Calculated properties

A neutral carbon monovacancy (V<sub>C</sub>) (next to 6 Ti) in HfTi<sub>3</sub>C<sub>2</sub>N<sub>2</sub> (space group Pmm2) (supercell of 32 atoms) was studied in DFT-PBEsol, where its average outward relaxation of the first-neighbor shell around the defect equals 0.132 Å and its maximum host-atom displacement Δr<sub>max</sub> equals 0.146 Å.

Within DFT (LDA), a 2D form of Sb<sub>2</sub>SeTe<sub>2</sub> (space group Pm) (1-layer) is found to have a hole conductivity effective mass (directional harmonic mean) of 0.595 m_e.